{"formula": "GaTi8N4", "sg": "I4/m", "case": "dilute-limit Re incorporation", "xc": "r²SCAN", "heat of solution of Re [eV]": -0.84, "heat of solution of Re at saturation [eV]": -0.26, "change of volume by one atom of Re [Å³]": -3.2}
{"formula": "Hf2Nb2Rh", "sg": "I4/mmm", "case": "dilute Re solute", "xc": "r²SCAN", "heat of solution of Re [eV]": -1.04, "heat of solution of Re at saturation [eV]": 0.00, "change of volume by one atom of Re [Å³]": -4.7}
{"formula": "FeGe", "sg": "C2/m", "case": "dilute-limit Re incorporation", "xc": "r²SCAN", "heat of solution of Re [eV]": 0.25, "heat of solution of Re at saturation [eV]": 0.25, "change of volume by one atom of Re [Å³]": 4.6}
{"formula": "GaTi3N2", "sg": "P63/mmc", "case": "dilute-limit Re incorporation", "xc": "r²SCAN", "heat of solution of Re [eV]": 0.60, "heat of solution of Re at saturation [eV]": 0.99, "change of volume by one atom of Re [Å³]": -1.2}
{"formula": "IrB2", "sg": "Pmmn", "case": "dilute Re solute", "xc": "r²SCAN", "heat of solution of Re [eV]": -1.05, "heat of solution of Re at saturation [eV]": 0.33, "change of volume by one atom of Re [Å³]": -0.4}
{"formula": "rocksalt ZrC", "sg": "Fm-3m", "case": "dilute-limit Re incorporation", "xc": "r²SCAN", "heat of solution of Re [eV]": 1.21, "heat of solution of Re at saturation [eV]": 1.34, "change of volume by one atom of Re [Å³]": -8.7}